Computed values

amorphous multicomponent oxide with In, Ga and Zn cations in a mole ratio of 1:3:6, Zn atom (neighbours O at 1.87, 1.96 and 1.98 Å; H at 1.77 Å; nearest metal Zn at 2.91 Å; 1.72 Å from the defect) at an O vacancy holding one H (charge +1; as H on metal; the missing O was bonded to 1 Ga and 3 Zn; nearest metals Zn at 1.7 Å, Zn at 1.9 Å, Zn at 2.2 Å, Ga at 2.9 Å and Zn at 2.9 Å)
functional: LAK on r²SCAN geometries
remark: such values missed their lab check; a learned potential made the glass
C_Q (e²qQ/h) of ⁶⁷Zn: -18.4 MHz
electric-field-gradient (EFG) asymmetry η: 0.26

a-InZnO (In:Zn = 1:1), Zn atom (bonded to 4 O; to 5 O without the defect; 3.52 Å from the defect) at an O vacancy holding two H (charge 0; as two H on metals; the missing O was bonded to 3 In and 1 Zn; nearest metals Zn at 1.9 Å, In at 2.1 Å, In at 2.2 Å, In at 2.7 Å and Zn at 3.2 Å)
functional: HSE06 on r²SCAN geometries
remark: such values missed their lab check; a learned potential made the glass; the sign means little, as η is near 1
C_Q (e²qQ/h) of ⁶⁷Zn: 19.4 MHz

a-GaZnO (Ga:Zn = 1:2), Zn atom (bonded to 4 O; 2.36 Å from the defect) at interstitial H (charge -1; as a hydroxyl; nearest metals Zn at 2.4 Å, Ga at 2.5 Å, Zn at 2.5 Å, Zn at 2.5 Å and Ga at 3.0 Å)
functional: r2SCAN
remark: such values missed their lab check; a learned potential made the glass; metals trap two of the electrons, and in HSE06 such forms are almost never as stable as charge +1
C_Q (e²qQ/h) of ⁶⁷Zn: -28.9 MHz
electric-field-gradient (EFG) asymmetry η: 0.60

amorphous multicomponent oxide with In, Ga and Zn cations in a mole ratio of 3:2:1, Zn atom (bonded to 4 O and 1 H; to 5 O without the defect; 1.92 Å from the defect) at an O vacancy holding two H (charge +2; as one H on metal and a hydroxyl; the missing O was bonded to 2 In and 1 Zn; nearest metals In at 1.9 Å, Zn at 2.3 Å, In at 2.6 Å, Ga at 2.9 Å and Ga at 3.3 Å)
functional: HSE06 on r²SCAN geometries
remark: such values missed their lab check; a learned potential made the glass
C_Q (e²qQ/h) of ⁶⁷Zn: 23.6 MHz